DFT results

According to HSE06, CdGa4P4Se (R3m) (on the lattice of CdGa4As4Se) has a computed minimum direct energy gap of 1.485 eV.

According to r2SCAN+D3(BJ), C10H6O2 (P-1) has a computed minimum direct energy gap of 3.015 eV.

At the TM level, PbZn3Se3Te (Pmm2) shows a computed minimum direct energy gap of 1.795 eV.

At the HSE06 level, KCuBi2O2Se2 (P-4m2) shows a computed minimum direct energy gap of 1.635 eV.